Computed values

Calculations on the gas-phase dissociative ionization e⁻ + SnMe2(OMe)2 → SnMe(OMe)2 + CH3⁺ + 2 e⁻ with ωB97M-V//ωB97X-D3(BJ) (remark: not checked against measurements) yield a thermochemical threshold at 0 K of 12.65 eV.
Calculations on orthorhombic (oIII, Pca2_1) Hf₀.₇₅Zr₀.₂₅O₂ with 4.69% of its oxygen sites left vacant without charge compensation (stress-free, one quasi-random Hf24Zr8O61 cell, uniform polarization reversal with oxygen crossing the cation planes, through Pbcm) with DFT (LDA) (remark: not checked against measurements) yield a switching barrier Eb of 125.1 meV per formula unit, an energy difference between the reversed and initial states at fixed dopant positions of 8.9 meV per formula unit and a spontaneous polarisation along c, taken as half the switched charge of 64.7 μC/cm².
With DFT (PBEsol), we obtain for layered hexagonal (held flat) GaN with Y on 25% of the cation sites (stress-free, one quasi-random Ga36Y12N48 cell) (remark: the same calculation in HSE06 missed its lab check) a calculated band gap Eg (counting any defect levels) of 1.1 eV.
With r²SCAN+rVV10, we obtain for wurtzite AlN with La on 8.33% of the cation sites ((0001) film at +2% biaxial strain, one quasi-random Al44La4N48 cell, uniform polarization reversal through the layered hexagonal structure) a volume per cation site (TS) of 20.77 Å^3, a (c/a)_TS of 1.406 and a calculated band gap Eg (at the transition state) of 2.8 eV.
Calculations on the reaction OH(surface) + HBr(g) → Br(surface) + H2O(g) on (010) surface of β-Ga₂O₃, hydroxylated with 5.8 terminal and 5.8 bridging OH groups per nm², following replacement of 8.7 of these groups per nm² with bromine atoms (1.37 nm² cell) with RPBE//r²SCAN+rVV10 (remark: not checked against measurements; a rebuilt layer, which a real surface needn't reach) yield a mean ΔE_rxn from zero up to this coverage of -0.24 eV and a mean differential reaction energy over the coverage step from 5.8 per nm² to this coverage of -0.04 eV.
Calculations on Pt(CO)(NH₃)⁻ formation through loss of neutral CO in DEA to gaseous Pt(CO)₂(NH₃) with B2GP-PLYP-D3(BJ)//ωB97X-D3(BJ) (remark: not checked against measurements) yield a thermochemical threshold at 0 K of 0.25 eV.
With rev-vdW-DF2, we obtain for *CH₂CHCH + *O → *CH₂CHC + *OH on Ru(0001) (remark: not checked against measurements) an energy change of the surface reaction, each species adsorbed on its own of 0.38 eV.
With ωB97X-D3(BJ), we obtain for gaseous ZrCp(NH2)2 (name: diamido(cyclopentadienyl)zirconium) a shortest distance from the central zirconium atom to a ligand carbon atom of 2.470 Å, a center-to-ligand d_max(Zr–C) of 2.540 Å, a r(Zr-N) (center to ligand) of 2.065 Å, a minimum Cp–Zr–N angle of 116 °, a ∠(Cp–Zr–N)_max of 126 ° and a θ_N-Zr-N of 117 °.
With rev-vdW-DF2, we obtain for subsurface hydrogen occupying an interstitial position in Al-terminated RuAl(100) (1.4 H atoms/nm², most stable site up to 2.15 Å deep) (remark: has an imaginary mode, so a lower structure may lie near) a h_H above the clean-surface top atomic plane of -2.69 Å, a shortest H–Ru distance of 1.67 Å and a net Bader charge of H of -0.45 e.
With DFT (r2SCAN), we obtain for an H atom (of a hydroxyl; nearest O at 0.980 and 2.12 Å; its O has Ga at 1.93 Å (which has 4 O), In at 2.23 Å (6 O)) at interstitial H (charge +1; as a hydroxyl; nearest metals Ga at 2.5 Å, In at 2.7 Å, Ga at 2.9 Å, Ga at 3.2 Å and In at 3.2 Å) in a-InGaO (In:Ga = 3:1) (remark: such values missed their lab check, which had only other elements; a learned potential made the glass) a C_Q(²H) of 0.253 MHz and an EFG asymmetry parameter η of 0.05.
Calculations on the reaction MoO2Cl2 → MoOCl* + O* + Cl* (in which further bonds part too, opening one of the surface's Si-Si bonds, with one of its O inserted into a bond of the surface) on Si(100) (2×1) reconstructed surface with every dimer atom capped by one Cl (1.18 nm² cell, gas at 10 Pa) with transition-state theory on rev-vdW-DF2//r²SCAN+rVV10 (remark: this method missed its lab check on sticking probabilities; a lower path may exist; a structure isn't fully relaxed; its electronic state is in doubt; other bonds change too; the product can fall back, so it assumes a further step that takes 1 s; the saddle may be that of another motion; with estimated vibrations) yield a log10 of the net rate per site in s⁻¹ at 150 °C, ignoring competing reactions of -28.6, a log10 of the net rate per site in s⁻¹ at 250 °C, ignoring competing reactions of -25.8, a log10 of the net rate per site in s⁻¹ at 350 °C, ignoring competing reactions of -23.9 and a log10 of the net rate per site in s⁻¹ at 450 °C, ignoring competing reactions of -22.5.
With r²SCAN with semicore states, we obtain for an O atom (bonded to 1 Ga and 3 Zn at 1.87 to 2.00 Å) in amorphous In-Ga-Zn-O (In:Ga:Zn = 1:3:6) (defect-free, quenched sample 3) (remark: such values missed their lab check; a learned potential made the glass) a ¹⁷O quadrupole coupling constant (C_Q) of 1.40 MHz.
With LC-ωPBE-D3(BJ)/SMD//B3LYP-D4, we obtain for the reaction of H₂O₂ with Ti(OH)₂F–OTi(OH)₃ (model compound for TiO₂) in water that cleaves the Ti–O linkage but not the reagent's O–O bond (3 further explicit waters, etchant at 1 mol/L, a path on which the metal first binds the new group) (remark: this method missed its lab check; the metal has fewer neighbors than in many solids, so may react far more easily than its film; the metal may hold too few waters; ωB97M-V's barriers on metals are below measured ones; forms with a further bridge, which can be much lower, were left out) a Gibbs free energy barrier at 25 °C (largest rise from the reactants or any preceding minimum) of 41.7 kJ/mol and a log10(k_Eyring/s⁻¹) per bond at 25 °C with 1 mol/L etchant of 5.5.
With r²SCAN+rVV10 + spin-orbit coupling, we obtain for Au adatom on freestanding monolayer 1T-ZrS₂ (remark: depends on the cell's size; such values missed their lab check) an acceptor level (0/-) above Ev of 1.60 eV, an acceptor level (0/-) below Ec of -0.11 eV and a (0/-1) transition level referenced to vacuum of -5.15 eV.
Calculations on one Cl2 molecule in SiCO glass without hydrogen (carbon content 9 at.%, represented by Si₄₂C₁₀O₆₄) (at one cell's bottleneck, in a ring of 12 Si, 2 C and 10 O atoms, centred 2.88 Å from the nearest atom of the undisturbed glass, closest contact Cl to O 2.93 Å, at the transition state) with r²SCAN+rVV10 (remark: the glass is a bond-switching model; for the intact gas, which may also react with the glass; the top is approximate, as no saddle converged) yield a q_Bader(molecule) of 0.01 e, an intramolecular bond length of 1.976 Å, a maximum displacement magnitude among the glass matrix atoms of 0.13 Å and a strain energy E_strain of the host glass of 0.04 eV.
Calculations on the 10 O atoms (those within 4 Å of the defect) at an O vacancy (charge +2; the missing O was bonded to 1 Ga and 3 Zn; nearest metals Zn at 2.1 Å, Zn at 2.2 Å, Zn at 2.3 Å, Ga at 2.4 Å and Zn at 3.5 Å) in amorphous Ga-Zn oxide (Ga:Zn = 1:5) with DFT (r2SCAN) (remark: not checked against measurements; a learned potential made the glass; includes a lasting rearrangement of the glass; without the cell's charged background, about 0.2 eV higher per unit of positive charge) yield a site-averaged initial-state O 1s CLBE shift relative to the same sites without the defect of 0.29 eV.